clean (111) surface of copper, H2O adsorbed on a full inhibitor layer of pyrrole (bound by pyrrole → C4H4N* + ½ H2; 4.0 per nm²), 1.48 nm² cell, gas at 10 Pa
functional: transition-state theory on optB88-vdW//r2SCAN+rVV10
remark: r2SCAN+rVV10 missed its lab check on layers' densities and losses; includes a rearrangement of the surface
log10 θ_mol,eq (fractional, non-reactive) at 250 °C: -8.9